Relaxed structures from a DFT study of these cases:
- an N vacancy with added H near the interface of SiO2 on GaN(1-100)
- an N vacancy near the interface of SiO2 on GaN(1-100)

They can include metastable forms and reference structures, such as a clean host or a free molecule. Learned potentials proposed many of the starting structures, and made any amorphous part.

A periodic cell (Ga80H5N79O70Si35, charge +1, net moment 1 μB), relaxed in r2SCAN:
269
Lattice="12.7344 0 0 0 10.3688 0 -0.7418 0.9081 25.2844" pbc="T T T"
N 10.885 4.696 0.431
Ga 10.906 2.722 0.59
N 4.568 4.844 0.622
Ga 10.933 7.929 0.638
Ga 1.394 8.043 0.609
N 10.854 9.882 0.637
N 1.466 10.033 0.597
Ga 1.404 2.796 0.676
N 7.704 4.614 0.7
N 1.393 4.749 0.667
Ga 7.74 8.017 0.68
Ga 4.593 2.888 0.796
Ga 4.55 8.065 0.793
N 4.623 10.019 0.82
Ga 7.733 2.701 0.942
N 7.7 9.985 0.895
Ga 12.521 0.238 1.485
Ga 9.331 5.364 1.546
Ga 12.48 5.424 1.468
N 12.514 2.188 1.572
Ga 6.164 5.431 1.647
Ga 2.966 5.484 1.588
N 9.342 7.311 1.62
N 12.547 7.376 1.584
Ga 9.35 0.21 1.712
Ga 2.988 0.287 1.684
N 2.982 2.238 1.68
N 9.407 2.155 1.726
N 2.923 7.425 1.671
N 6.16 7.374 1.673
Ga 6.151 0.27 1.827
N 6.112 2.209 1.83
Ga 12.514 2.829 3.408
N 2.973 4.818 3.435
N 9.348 4.779 3.422
N 12.508 4.791 3.351
Ga 12.533 8.014 3.412
N 12.531 9.978 3.37
Ga 9.376 2.827 3.516
Ga 2.97 2.863 3.496
N 6.154 4.809 3.494
Ga 2.946 8.034 3.493
Ga 6.163 8.008 3.505
Ga 9.353 7.977 3.452
N 9.355 9.934 3.521
N 2.971 9.991 3.497
Ga 6.153 2.861 3.601
N 6.154 9.956 3.605
Ga 1.354 5.438 4.332
Ga 10.948 5.428 4.339
Ga 7.774 0.239 4.442
Ga 10.967 0.233 4.369
Ga 1.356 0.261 4.358
Ga 4.546 0.26 4.447
N 1.36 2.216 4.38
N 7.779 2.197 4.449
N 10.967 2.189 4.413
Ga 7.77 5.431 4.385
Ga 4.549 5.453 4.396
N 1.358 7.39 4.404
N 4.547 7.398 4.415
N 7.764 7.375 4.411
N 10.959 7.377 4.381
N 4.54 2.214 4.458
Ga 10.948 2.846 6.231
Ga 1.368 2.852 6.212
N 1.367 4.807 6.196
N 4.563 4.812 6.245
N 7.768 4.801 6.237
N 10.943 4.801 6.203
Ga 1.377 8.035 6.228
Ga 4.561 8.035 6.244
Ga 7.759 8.026 6.236
Ga 10.958 8.024 6.213
N 1.374 9.991 6.209
N 10.955 9.978 6.221
Ga 7.774 2.847 6.266
Ga 4.56 2.859 6.268
N 4.556 9.985 6.271
N 7.765 9.977 6.274
Ga -0.201 0.257 7.141
Ga 2.957 0.265 7.143
Ga 9.368 0.259 7.145
Ga 2.954 5.449 7.134
Ga 6.17 5.446 7.147
Ga 9.364 5.437 7.149
Ga 12.523 5.445 7.141
N 9.365 7.389 7.137
Ga 6.16 0.259 7.154
N -0.209 2.211 7.164
N 2.955 2.218 7.15
N 6.17 2.215 7.169
N 9.366 2.213 7.191
N -0.194 7.397 7.186
N 2.966 7.401 7.173
N 6.157 7.397 7.166
Ga 9.359 8.044 8.945
Ga -0.215 2.866 8.98
Ga 2.972 2.865 8.964
Ga 6.177 2.866 8.989
Ga 9.353 2.861 9.022
N -0.216 4.819 9.002
N 2.953 4.819 8.987
N 6.178 4.819 8.999
N 9.367 4.809 9.009
Ga -0.173 8.04 9.018
Ga 6.157 8.043 8.996
Ga 2.989 8.052 9
N -0.198 9.991 8.989
N 2.967 9.999 8.98
N 6.158 9.992 8.988
N 9.361 9.999 8.99
N 1.379 2.218 9.874
N 4.576 2.215 9.871
Ga 7.778 5.435 9.93
Ga 1.366 5.467 9.923
Ga 4.563 5.467 9.872
N 7.779 7.39 9.867
N 10.94 7.385 9.894
Ga 1.391 10.628 9.903
Ga 4.56 10.626 9.895
Ga 7.748 10.652 9.875
Ga 10.953 10.656 9.887
N 7.754 2.238 9.961
N 10.947 2.239 9.964
Ga 10.942 5.43 9.964
N 1.438 7.414 10.002
N 4.558 7.418 9.967
Ga 7.786 8.066 11.647
Ga 1.386 2.876 11.662
Ga 4.571 2.881 11.664
N 4.558 4.84 11.686
Ga 10.899 8.087 11.655
N 1.416 9.975 11.734
N 4.539 9.993 11.721
N 7.736 10.009 11.688
N 10.94 9.999 11.718
Ga 10.97 2.849 11.813
Ga 7.732 2.872 11.811
N 7.799 4.816 11.799
N 1.324 4.872 11.774
Ga 4.585 8.059 11.818
N 10.929 4.826 11.854
Ga 1.512 8.077 11.851
H -0.191 7.565 12.114
N 2.975 2.265 12.538
N -0.131 2.088 12.645
Ga 6.152 5.414 12.647
N 6.251 7.372 12.598
Ga 9.321 10.627 12.613
N 6.113 2.182 12.723
N 9.352 2.186 12.672
Ga 2.982 5.433 12.669
N 9.378 7.456 12.68
Ga -0.189 10.469 12.675
Ga 6.137 10.589 12.663
Ga 2.986 10.654 12.722
Ga 9.34 5.459 12.836
Ga -0.231 5.283 12.91
N 3.049 7.397 13.087
H 9.359 2.461 13.658
O -0.166 9.134 14.047
Si 2.941 2.891 14.188
O 2.872 4.479 14.181
O 6.015 4.464 14.185
Si 6.326 8.007 14.243
O 6.065 9.581 14.187
O 9.235 9.803 14.211
H 2.867 10.292 14.188
Si 0.09 2.625 14.301
Si 5.809 2.888 14.333
Si 9.189 8.211 14.287
O -0.26 4.185 14.36
O 9.37 5.134 14.626
O 1.588 2.271 14.829
O 4.33 2.398 14.833
Si 12.029 7.847 14.798
O 5.156 7.101 14.904
Si 3.581 7.514 14.902
O 7.782 7.652 14.877
O 11.817 1.641 15.097
O 10.471 7.729 15.147
O 6.766 2.231 15.419
O 3.668 8.948 15.689
O 2.795 6.495 15.881
O 0.054 7.184 16.008
O 10.231 3.295 16.246
Si 9.361 4.656 16.166
Si 11.298 2.156 16.547
O 7.903 4.185 16.668
Si 7.256 2.727 16.88
O 8.155 1.454 17.242
O -0.18 2.792 17.321
O 9.877 5.689 17.307
Si 3.908 9.188 17.299
O 10.699 0.903 17.355
Si 2.823 6.419 17.527
Si 0.12 7.534 17.611
O 0.43 9.121 17.595
O 2.802 10.317 17.661
O 3.663 7.727 17.974
O 5.304 9.647 17.997
O 6.197 2.953 18.06
O 1.314 6.57 18.107
Si 9.329 1.02 18.219
O 3.483 5.088 18.155
O 11.512 7.29 18.437
Si 1.445 10.012 18.487
Si 10.152 6.449 18.711
Si 0.379 2.541 18.818
O 9.018 9.97 18.841
O 0.768 0.992 18.992
O 1.631 3.49 18.992
O 8.92 7.421 19.105
O 9.493 2.23 19.283
Si 3.09 4.012 19.327
O 4.102 2.764 19.427
Si 5.696 2.535 19.534
Si 5.645 9.83 19.606
O 1.831 9.056 19.701
O 6.061 1.002 19.846
Si 8.55 8.812 19.846
O 11.998 2.926 19.901
O 10.424 5.515 20.015
O 6.934 8.926 20.044
Si 10.606 2.342 20.462
O 4.32 9.55 20.519
O 6.358 3.398 20.742
O 3.071 4.672 20.793
Si 2.92 8.775 20.846
O 10.862 0.829 20.929
O 3.289 7.223 20.87
O 8.141 5.286 21.196
O 5.444 5.799 21.202
O 9.434 8.986 21.213
Si 9.731 4.994 21.391
O 10.027 3.402 21.53
Si 3.845 5.877 21.509
Si 6.65 4.765 21.552
O 12.069 8.944 21.785
Si 10.704 9.84 21.794
O 2.074 9.128 22.165
O 10.34 5.682 22.756
Si 0.587 9.269 22.8
O 3.463 5.807 23.092
O 0.313 10.858 23.114
O 6.636 4.67 23.176
O 10.518 10.393 23.297
O 2.632 0.898 23.835
O 8.214 11.044 23.812
O 8.26 6.579 23.936
O 5.433 11.084 23.88
Si 9.865 6.439 24.117
O 5.62 6.832 24.127
O 0.547 8.411 24.165
Si 9.751 1.024 24.273
Si 1.095 1.286 24.253
Si 6.878 5.849 24.25
O 10.109 2.587 24.362
O 0.783 2.849 24.359
Si 4.027 6.631 24.355
O 10.431 7.904 24.361
Si 6.868 1.176 24.537
Si 4.033 1.311 24.493
O 4.081 2.907 24.538
O 3.465 8.112 24.511
H 7.06 8.725 24.458
O 6.976 2.748 24.662
H 0.681 6.001 24.986

A periodic cell (Ga80H5N79O70Si35), relaxed in r2SCAN:
269
Lattice="12.7344 0 0 0 10.3688 0 -0.7418 0.9081 25.2844" pbc="T T T"
N 10.883 4.697 0.426
Ga 10.903 2.724 0.59
N 4.565 4.848 0.622
Ga 10.931 7.931 0.639
Ga 1.391 8.047 0.607
N 10.85 9.885 0.638
N 1.463 10.037 0.596
Ga 1.401 2.8 0.681
N 7.7 4.617 0.696
N 1.39 4.753 0.667
Ga 7.737 8.021 0.68
Ga 4.59 2.892 0.8
Ga 4.546 8.067 0.792
N 4.62 10.022 0.819
Ga 7.73 2.706 0.947
N 7.697 9.99 0.894
Ga 12.518 0.241 1.49
Ga 9.328 5.366 1.547
Ga 12.477 5.427 1.472
N 12.511 2.192 1.573
Ga 6.161 5.435 1.649
Ga 2.963 5.488 1.593
N 9.338 7.315 1.617
N 12.545 7.379 1.582
Ga 9.347 0.214 1.715
Ga 2.985 0.291 1.687
N 2.979 2.242 1.682
N 9.404 2.159 1.725
N 2.92 7.429 1.669
N 6.157 7.378 1.671
Ga 6.147 0.274 1.829
N 6.109 2.214 1.832
Ga 12.511 2.833 3.413
N 2.97 4.822 3.435
N 9.346 4.783 3.42
N 12.505 4.795 3.35
Ga 12.531 8.017 3.415
N 12.529 9.981 3.369
Ga 9.374 2.831 3.52
Ga 2.967 2.866 3.502
N 6.15 4.813 3.493
Ga 2.943 8.037 3.495
Ga 6.159 8.011 3.507
Ga 9.35 7.979 3.454
N 9.353 9.938 3.52
N 2.968 9.995 3.496
Ga 6.149 2.864 3.607
N 6.151 9.96 3.603
Ga 1.351 5.442 4.341
Ga 10.946 5.431 4.347
Ga 7.772 0.242 4.446
Ga 10.964 0.236 4.375
Ga 1.354 0.264 4.365
N 1.357 2.22 4.382
N 7.777 2.201 4.449
N 10.964 2.193 4.413
Ga 7.768 5.434 4.391
Ga 4.545 5.456 4.403
N 1.357 7.393 4.402
N 4.544 7.401 4.412
N 7.759 7.378 4.404
N 10.957 7.38 4.377
Ga 4.544 0.264 4.452
N 4.537 2.218 4.46
Ga 10.947 2.848 6.24
Ga 1.365 2.855 6.222
N 1.365 4.81 6.197
N 4.558 4.815 6.246
N 7.765 4.803 6.236
N 10.943 4.803 6.203
Ga 1.376 8.037 6.234
Ga 4.557 8.037 6.249
Ga 7.754 8.028 6.236
Ga 10.957 8.025 6.218
N 1.373 9.993 6.207
N 10.955 9.98 6.218
Ga 7.773 2.85 6.274
Ga 4.556 2.862 6.277
N 4.555 9.988 6.269
N 7.763 9.98 6.27
N 9.357 7.389 7.121
Ga -0.202 0.257 7.151
Ga 2.956 0.267 7.151
Ga 6.158 0.26 7.16
Ga 9.367 0.261 7.15
N -0.21 2.213 7.167
N 2.952 2.221 7.154
N 6.168 2.217 7.168
N 9.364 2.215 7.19
Ga 6.166 5.448 7.154
Ga 9.364 5.438 7.159
Ga 12.521 5.447 7.158
Ga 2.947 5.451 7.151
N -0.194 7.399 7.179
N 2.965 7.403 7.172
N 6.153 7.399 7.162
Ga 9.354 8.041 8.936
Ga -0.216 2.87 8.993
Ga 2.964 2.869 8.979
Ga 6.176 2.866 8.997
Ga 9.358 2.862 9.034
N -0.217 4.821 9.006
N 2.945 4.821 8.995
N 6.172 4.819 8.997
N 9.366 4.807 9.01
Ga -0.171 8.034 9.026
Ga 6.152 8.042 9.001
Ga 2.984 8.051 9.011
N -0.196 9.99 8.987
N 2.969 10.001 8.977
N 6.159 9.992 8.986
N 9.362 10 8.984
N 1.376 2.225 9.885
N 4.574 2.215 9.871
Ga 7.777 5.433 9.933
Ga 4.556 5.467 9.883
N 7.773 7.388 9.856
N 10.924 7.376 9.851
Ga 1.391 10.634 9.91
Ga 4.56 10.624 9.901
Ga 7.752 10.65 9.88
Ga 10.956 10.661 9.894
N 7.753 2.235 9.958
N 10.948 2.242 9.97
Ga 10.945 5.423 9.997
Ga 1.354 5.467 9.968
N 1.444 7.414 9.998
N 4.559 7.419 9.969
Ga 7.796 8.06 11.643
Ga 10.911 8.079 11.624
Ga 1.36 2.902 11.685
Ga 4.565 2.883 11.668
N 4.552 4.84 11.693
N 1.435 9.977 11.719
N 4.547 9.989 11.722
N 7.743 10.005 11.688
N 10.935 9.993 11.705
Ga 7.739 2.867 11.815
Ga 10.993 2.865 11.839
N 7.791 4.81 11.792
N 1.286 4.884 11.814
Ga 4.581 8.052 11.831
N 10.95 4.822 11.873
H -0.213 7.614 11.887
Ga 1.473 8.082 11.885
N 2.97 2.266 12.535
N -0.13 2.032 12.646
Ga 6.151 5.412 12.649
N 6.26 7.37 12.596
N 9.383 7.443 12.64
Ga 9.335 10.617 12.619
N 6.114 2.177 12.719
N 9.355 2.179 12.675
Ga 2.952 5.425 12.675
Ga -0.184 10.397 12.688
Ga 6.145 10.583 12.661
Ga 2.982 10.656 12.712
Ga 9.355 5.449 12.814
Ga -0.275 5.448 13.106
N 3.065 7.392 13.094
H 9.355 2.46 13.659
O -0.074 8.897 13.877
Si 2.939 2.88 14.188
O 2.882 4.467 14.193
O 6.013 4.456 14.187
Si 6.368 8.004 14.242
O 6.098 9.579 14.189
O 9.283 9.774 14.208
H 2.883 10.285 14.178
Si 0.087 2.57 14.295
Si 5.807 2.88 14.327
Si 9.261 8.176 14.27
O -0.303 4.102 14.37
O 9.323 5.091 14.606
Si 12.124 7.506 14.562
O 1.595 2.243 14.829
O 4.332 2.384 14.83
O 5.191 7.111 14.913
Si 3.609 7.508 14.896
O 7.83 7.644 14.858
O 10.559 7.646 15.043
O 11.842 1.568 15.114
O 6.766 2.222 15.415
O 3.683 8.942 15.689
O 2.837 6.484 15.882
O 0.083 7.123 15.955
Si 9.35 4.627 16.144
O 10.203 3.249 16.206
Si 11.29 2.131 16.529
O 7.898 4.169 16.688
Si 7.243 2.715 16.879
O 8.13 1.438 17.26
O -0.218 2.804 17.326
O 9.877 5.653 17.291
Si 3.913 9.182 17.295
O 10.688 0.894 17.362
Si 2.82 6.422 17.524
Si 0.112 7.52 17.517
O 0.441 9.107 17.548
O 2.81 10.312 17.664
O 3.667 7.726 17.983
O 5.309 9.644 17.996
O 6.17 2.936 18.051
O 1.311 6.581 18.087
Si 9.322 1.022 18.22
O 3.475 5.091 18.171
O 11.514 7.286 18.38
Si 1.434 9.994 18.455
Si 10.162 6.448 18.672
Si 0.366 2.527 18.804
O 9.016 9.982 18.865
O 0.749 0.974 18.956
O 1.627 3.466 18.982
O 8.928 7.423 19.078
O 9.493 2.241 19.277
Si 3.075 4.01 19.329
Si 5.689 2.53 19.532
O 4.096 2.77 19.452
Si 5.644 9.823 19.603
O 1.816 9.059 19.692
Si 8.551 8.801 19.839
O 6.052 0.997 19.856
O 12.007 2.907 19.917
O 10.425 5.531 19.998
O 6.933 8.916 20.043
Si 10.6 2.348 20.459
O 4.316 9.539 20.514
O 6.369 3.397 20.732
O 3.039 4.671 20.799
Si 2.907 8.776 20.83
O 10.831 0.834 20.942
O 3.273 7.222 20.877
O 8.134 5.303 21.182
O 5.425 5.785 21.197
O 9.431 8.966 21.215
Si 9.728 5.011 21.369
O 10.021 3.419 21.518
Si 6.647 4.767 21.54
Si 3.826 5.873 21.506
O 12.063 8.952 21.783
Si 10.691 9.836 21.794
O 2.068 9.139 22.155
O 10.331 5.694 22.743
Si 0.584 9.279 22.794
O 3.454 5.806 23.095
O 0.308 10.868 23.113
O 6.642 4.673 23.166
O 10.51 10.383 23.302
O 2.628 0.904 23.835
O 8.21 11.052 23.811
O 8.256 6.584 23.935
O 5.429 11.092 23.88
Si 9.861 6.442 24.111
O 5.616 6.828 24.119
Si 6.876 5.849 24.245
O 0.547 8.422 24.16
Si 9.749 1.024 24.273
Si 1.091 1.291 24.254
O 10.109 2.586 24.36
O 0.781 2.855 24.361
Si 4.023 6.632 24.353
O 10.429 7.905 24.361
Si 6.864 1.183 24.538
Si 4.029 1.316 24.494
O 4.076 2.912 24.54
O 3.466 8.115 24.508
H 7.051 8.73 24.457
O 6.97 2.755 24.664
H 0.679 6.004 24.987

A periodic cell (Ga80H5N79O70Si35, charge -2), relaxed in r2SCAN:
269
Lattice="12.7344 0 0 0 10.3688 0 -0.7418 0.9081 25.2844" pbc="T T T"
N 10.879 4.719 0.407
Ga 10.896 2.745 0.583
N 4.567 4.867 0.631
Ga 10.924 7.95 0.633
Ga 1.385 8.063 0.608
N 10.843 9.905 0.63
N 1.46 10.054 0.583
Ga 1.395 2.816 0.674
N 7.697 4.636 0.687
N 1.388 4.769 0.658
Ga 7.724 8.037 0.666
Ga 4.586 2.91 0.799
Ga 4.541 8.086 0.792
N 4.617 10.041 0.805
Ga 7.723 2.723 0.935
N 7.689 10.006 0.878
Ga 12.513 0.258 1.487
Ga 9.323 5.384 1.542
Ga 12.473 5.442 1.468
N 12.504 2.209 1.557
Ga 2.957 5.503 1.598
N 9.324 7.332 1.589
N 12.538 7.395 1.567
Ga 9.336 0.233 1.708
Ga 2.981 0.307 1.683
N 9.395 2.177 1.709
N 2.974 2.257 1.668
Ga 6.159 5.452 1.658
N 2.916 7.446 1.658
N 6.15 7.395 1.659
Ga 6.142 0.291 1.823
N 6.105 2.23 1.82
N 12.491 4.807 3.335
Ga 12.499 2.846 3.409
N 2.959 4.831 3.424
N 9.327 4.795 3.402
Ga 9.322 7.993 3.437
Ga 12.517 8.027 3.41
N 12.516 9.993 3.352
Ga 9.356 2.845 3.514
Ga 2.956 2.877 3.499
N 6.137 4.822 3.485
Ga 2.935 8.048 3.493
Ga 6.141 8.024 3.503
N 2.959 10.006 3.479
N 9.329 9.951 3.499
Ga 6.137 2.875 3.604
N 6.134 9.973 3.585
Ga 10.927 5.44 4.339
Ga 1.34 5.452 4.341
N 10.927 7.388 4.328
Ga 10.944 0.247 4.359
Ga 1.343 0.272 4.361
Ga 7.751 0.252 4.445
N 1.346 2.228 4.361
N 4.526 2.226 4.446
N 7.761 2.211 4.434
N 10.947 2.203 4.388
Ga 7.75 5.444 4.395
Ga 4.533 5.464 4.409
N 1.347 7.402 4.374
N 4.534 7.409 4.399
N 7.737 7.388 4.386
Ga 4.531 0.272 4.454
Ga 1.352 2.859 6.218
Ga 10.921 2.854 6.229
N 1.352 4.812 6.178
N 4.542 4.814 6.233
N 7.737 4.805 6.222
N 10.911 4.805 6.177
Ga 1.364 8.035 6.225
Ga 7.714 8.031 6.238
Ga 10.906 8.029 6.177
N 1.36 9.995 6.184
N 10.92 9.986 6.181
Ga 4.539 2.863 6.28
Ga 7.746 2.854 6.275
Ga 4.539 8.037 6.258
N 4.539 9.989 6.254
N 7.729 9.984 6.252
Ga 9.336 0.261 7.139
Ga 12.505 0.262 7.119
N 2.937 2.214 7.135
N 12.502 2.215 7.125
Ga 12.497 5.447 7.141
N 9.315 7.391 7.082
N 12.49 7.391 7.064
Ga 2.941 0.258 7.158
N 6.147 2.213 7.163
N 9.339 2.216 7.166
Ga 6.144 5.447 7.17
Ga 9.336 5.443 7.159
Ga 2.934 5.455 7.159
N 2.956 7.404 7.153
N 6.126 7.399 7.174
Ga 6.133 10.623 7.179
Ga -0.26 8.022 8.908
Ga 9.305 8.037 8.928
N -0.238 9.988 8.919
N 9.319 9.998 8.948
Ga -0.242 2.867 8.971
Ga 2.951 2.856 8.98
Ga 6.147 2.853 9.013
Ga 9.328 2.859 9.028
N -0.244 4.806 8.966
N 2.94 4.805 8.977
N 6.149 4.807 8.995
N 9.329 4.799 8.988
Ga 2.95 8.034 9.044
N 2.954 9.986 8.967
N 6.131 9.975 8.99
Ga 6.108 8.023 9.054
N 1.35 2.22 9.841
N 1.328 7.381 9.774
N 10.865 7.365 9.752
N 4.552 2.177 9.869
N 10.922 2.239 9.925
Ga 4.531 5.447 9.921
Ga 1.334 5.461 9.949
N 7.742 7.379 9.869
Ga 1.349 10.628 9.876
Ga 4.533 10.58 9.941
Ga 7.73 10.635 9.891
Ga 10.926 10.649 9.866
N 7.729 2.224 9.954
Ga 7.752 5.425 9.951
Ga 10.923 5.438 9.967
N 4.526 7.398 10.034
Ga 0.863 8.039 11.608
Ga 11.138 8.029 11.601
N 1.362 9.954 11.634
N 10.899 10.014 11.642
Ga 4.537 2.841 11.682
Ga 1.361 2.886 11.66
N 4.561 4.783 11.702
Ga 7.875 8.042 11.678
N 7.742 9.992 11.689
Ga 7.72 2.864 11.826
Ga 10.977 2.87 11.802
N 7.789 4.802 11.803
N 10.955 4.819 11.828
N 1.332 4.852 11.779
N 4.548 9.925 11.755
Ga 4.627 7.984 11.992
N 2.94 2.166 12.509
N -0.16 2.046 12.606
N 9.492 7.453 12.607
Ga -0.222 10.406 12.639
Ga 9.353 10.614 12.581
N 6.102 2.143 12.733
N 9.343 2.183 12.651
Ga 6.139 5.412 12.686
H 1.611 7.248 12.67
N 6.397 7.35 12.698
Ga 2.9 10.507 12.683
Ga 6.143 10.54 12.683
Ga 2.977 5.467 12.758
Ga 9.386 5.474 12.791
Ga -0.211 5.498 13.033
N 3.66 7.129 13.41
H 9.36 2.472 13.632
O -0.121 9.053 13.952
Si 0.049 2.591 14.244
Si 2.88 2.79 14.151
O 2.777 4.367 14.179
O 5.954 4.419 14.208
Si 9.451 8.193 14.23
O 6.237 9.571 14.23
O 9.464 9.793 14.181
H 2.833 10.147 14.16
Si 5.753 2.842 14.33
O -0.299 4.133 14.32
Si 6.583 8.004 14.342
Si 12.254 7.555 14.483
O 9.302 5.024 14.579
O 1.53 2.16 14.796
O 4.279 2.321 14.815
O 8.067 7.697 14.906
O 10.699 7.591 15.034
O 11.759 1.641 15.082
Si 4.011 7.315 15.06
O 5.624 7.141 15.304
O 6.686 2.198 15.458
O 3.836 8.804 15.788
O 0.286 7.145 15.858
O 3.228 6.281 16.05
Si 9.317 4.643 16.132
O 10.224 3.316 16.335
Si 11.311 2.175 16.528
O 7.867 4.16 16.68
Si 7.223 2.706 16.883
O 8.165 1.459 17.241
O -0.142 2.792 17.297
O 9.796 5.708 17.266
O 10.731 0.94 17.397
Si 0.239 7.462 17.431
Si 4.01 9.121 17.358
Si 2.986 6.366 17.642
O 0.518 9.057 17.561
O 2.898 10.263 17.695
O 1.422 6.526 18.047
O 6.194 2.882 18.114
O 3.743 7.713 18.147
O 5.389 9.627 18.077
Si 9.346 1.065 18.217
O 11.624 7.183 18.274
O 3.602 5.074 18.403
Si 1.501 9.959 18.451
Si 10.219 6.468 18.616
Si 0.418 2.496 18.774
O 0.799 0.944 18.93
O 9.017 10.047 18.902
O 1.689 3.419 19.002
O 9.043 7.493 19.067
O 9.497 2.275 19.293
Si 3.117 3.937 19.449
Si 5.733 2.477 19.597
O 4.135 2.693 19.572
O 1.856 9.063 19.729
Si 5.701 9.778 19.676
O 12.047 2.895 19.875
Si 8.612 8.83 19.852
O 6.101 0.953 19.96
O 10.449 5.557 19.966
O 6.999 8.879 20.106
Si 10.635 2.375 20.442
O 4.379 9.452 20.588
O 6.421 3.371 20.776
O 3.025 4.564 20.937
O 3.23 7.151 20.909
Si 2.939 8.727 20.852
O 10.866 0.869 20.951
O 8.146 5.317 21.158
O 5.407 5.741 21.218
O 9.48 8.993 21.233
Si 9.749 5.045 21.335
O 10.081 3.462 21.502
Si 6.67 4.765 21.545
Si 3.809 5.818 21.553
O -0.64 8.971 21.782
Si 10.733 9.87 21.8
O 2.106 9.116 22.18
O 10.327 5.737 22.72
Si 0.617 9.283 22.794
O 3.446 5.793 23.142
O 0.334 10.874 23.097
O 6.688 4.691 23.17
O 10.536 10.416 23.307
O 2.633 0.932 23.823
O 8.214 11.066 23.799
O 8.255 6.628 23.93
O 5.428 11.114 23.863
Si 9.861 6.472 24.098
O 5.615 6.837 24.102
Si 1.094 1.308 24.247
Si 6.886 5.875 24.244
O 0.554 8.432 24.162
Si 9.75 1.045 24.27
O 10.099 2.61 24.349
O 0.774 2.87 24.349
O 10.433 7.933 24.347
Si 4.027 6.647 24.371
H 7.015 8.762 24.439
Si 6.864 1.196 24.526
Si 4.032 1.339 24.487
O 4.081 2.935 24.533
O 3.476 8.132 24.505
O 6.968 2.768 24.652
H 0.679 6.025 24.98
